formula	space group	system	theory	remark	ω_max(Γ) [cm⁻¹]
Lu2MoO6 (lutetium molybdenum oxide)	I-42m	-	DFT (PBEsol)	without LO-TO splitting	943
As2CuIn3S2	P-4m2	-	BEEF-vdW	without LO-TO splitting	273
Cr-Co compound CrCo7	P-6m2	-	MEAM (force field)	without LO-TO splitting	260
Zr-Ir-Rh-Al compound Zr3Ir2RhAl3	P-62m	-	DFT (PBEsol)	without LO-TO splitting	335
Ba-Ga compound Ba5Ga6	P-6m2	-	HSE06 hybrid DFT	without LO-TO splitting	196
C15H10O2	P-1	at 1 GPa	r²SCAN+D3(BJ)	without LO-TO splitting	3240
C4F4S3	P-1	-	r²SCAN+D3(BJ)	without LO-TO splitting	1531
Co2CuFe2Ga2Ni	P-4m2	-	DFT (PBEsol)	without LO-TO splitting	285
Al2PoTe2	Imm2	-	DFT (PBEsol)	without LO-TO splitting	328
BaO9Si4	C2	-	DFT (PBEsol)	without LO-TO splitting	1007
Sr3Mg2Ag2Sb4	P-3m1	-	DFT (PBEsol)	without LO-TO splitting	245
Cr6InP (chromium indium phosphide)	Pm-3	-	SevenNet-l3i5 (machine-learned potential)	without LO-TO splitting	393
Sc-Zn compound Sc3Zn4	I4/mmm	-	DFT (PBEsol)	without LO-TO splitting	217
CsCa2BiO5 (cesium calcium bismuth oxide)	Immm	-	DFT (PBEsol)	without LO-TO splitting	611
UBi2O6	P-3m1	-	DFT (PBEsol)	without LO-TO splitting	627
PuI3 (plutonium iodide)	-	two-dimensional (2D) nanosheet	DFT (PBEsol)	without LO-TO splitting	135